Calculated properties

Formula  Space group  Functional  Result
CuAgZnGeS4  I-4  r²SCAN  theoretical band gap 0.73 eV
HfTaCu  I4mm  AM05+SOC  average DOS within approximately ±0.2 eV of the Fermi level 1.113 states/eV per atom; avg. Fermi velocity v$_F$ 3.060 10⁵ m/s